Simulation summary

When CdSb<sub>2</sub> (cadmium antimonide) in #98 is calculated with GGA-PBEsol, the calculated bandgap is 0.00 eV.